- rocksalt sodium chloride: DFT-PBE (remark: doubtful: it includes the strain energy of another functional's geometry) enthalpy of formation -1.84 eV/atom [experiment: formation enthalpy -411.15 kJ/mol, or -2.1307 eV/atom (halite, 298 K)]
- RuSeTe [Pmn2₁, no. 31]: DFT (r2SCAN) (remark: doubtful: it includes the strain energy of another functional's geometry) enthalpy of formation -0.44 eV/atom
- In₃As₂Sb [I-4m2, no. 119]: DFT-PBEsol enthalpy of formation -0.15 eV/atom
- Ba₃Rb [P6₃/mmc, no. 194]: DFT-PBEsol enthalpy of formation 0.13 eV/atom